a germanium dangling bond back-bonded to three oxygen atoms near the interface of GeO2 with Ge(001) (3.7 Å into the amorphous GeO2 from interface 2, total charge 0, reaction: Ge• + H2 → Ge-H + H) was studied in r2SCAN+rVV10 + transition-state theory with a kT/h prefactor (remark: one path at one site in one model; not checked against measurements), where its log10(k_forward [s⁻¹]), ZPE included, at 125 °C equals -0.9 and its log10(k_forward [s⁻¹]), ZPE included, at 400 °C equals 4.9.
a Si dangling bond bonded to two O atoms and one Si atom near the interface between SiO2 and Si(001) in model 2 (0.9 Å into the amorphous SiO2 from interface 1, total charge 0, reaction: Si-H + HF → Si-F + H2) was studied in r2SCAN+rVV10 + transition-state theory with a kT/h prefactor (remark: one path at one site in one model; the reactants have a lower arrangement; not checked against measurements), where its log10(k_forward [s⁻¹]), ZPE included, at 125 °C equals 0.0 and its log10(k_forward [s⁻¹]), ZPE included, at 400 °C equals 5.5.
Within r2SCAN + transition-state theory with a kT/h prefactor, a regular Al-O bond near the interface of Al2O3 on Al0.25Ga0.75N(0001) (1.6 Å into the amorphous Al2O3 from interface 1, the Ga face, (0001), of Al0.25Ga0.75N against Al2O3, total charge 0, reaction: among the atoms of Al-O + HF, a step that breaks O-Al, Al-F, O-H and Al-F and forms O-H, O-Al, Al-F and Al-F) (remark: one path at one site in one model; a more direct path may be much lower; not checked against measurements) is found to have a log10(k_forward [s⁻¹]), ZPE included, at 125 °C of -17.8, a log10(k_forward [s⁻¹]), ZPE included, at 400 °C of -5.0, a log10 k_−1 (k_−1 in s⁻¹, reverse step, ZPE-corrected) at 125 °C of 9.5 and a log10 k_−1 (k_−1 in s⁻¹, reverse step, ZPE-corrected) at 400 °C of 11.1.
a regular near-interfacial C-C bond in SiO2-on-4H-SiC model 4 (polar basal planes) (1.1 Å into the 4H-SiC from interface 1, the Si face, (0001), of 4H-SiC against SiO2, total charge 0, reaction: C-C + H2 → C-H + H-C) was studied in r2SCAN + transition-state theory with a kT/h prefactor (remark: one path at one site in one model; not checked against measurements), where its log10(k_forward [s⁻¹]), ZPE included, at 125 °C equals -29.1, its log10(k_forward [s⁻¹]), ZPE included, at 400 °C equals -11.7, its log10 k_−1 (k_−1 in s⁻¹, reverse step, ZPE-corrected) at 125 °C equals -28.9 and its log10 k_−1 (k_−1 in s⁻¹, reverse step, ZPE-corrected) at 400 °C equals -11.6.